Ti4GaC2Se in P-6m2, vanadium substituting for titanium (site 2 of 2), 1 out of 16 / GGA-PBEsol / N(E) within ~0.4 eV of EF: 0.340 states/eV per atom